Simulation summary

B1 MgO, Fe_{Mg} center, charge +2, spin 2, about D4h symmetry, nucleus: Mg with 6 O at 2.06 to 2.16 Å, 4.25 Å from the atom with the most spin, mean of 2 alike
functional: r2SCAN on HSE06 geometries
magnesium-25 quadrupole coupling constant eQV_zz/h: 2.07 MHz
site spin magnetisation (Voronoi-cell integration): 0.007 electrons